| Crystal | Space group | Case | Functional | Remark | Result |
|---|---|---|---|---|---|
| IrCo | R-3m | (10-11) surface, 9.1 Å film | DFT (LDA) | doubtful: it includes the strain energy of another functional's geometry | E_surf 3.24 J/m² |
| ZrPdIn2 | Cmcm | (001) surface, 3.5 Å film | DFT-PBEsol | - | E_vac − E_F 4.13 eV |